DFT results

amorphous In-Ga-Zn-O (In:Ga:Zn = 10:1:1), O atom (bonded to 4 In at 2.14 to 2.34 Å), defect-free, quenched sample 1 | r²SCAN with semicore states (remark: such values missed their lab check; a learned potential made the glass) | ¹⁷O quadrupolar coupling constant C_Q 1.05 MHz